GaInTeSe (space group P3m1) by r²SCAN+rVV10 => enthalpy of formation -0.5 eV per atom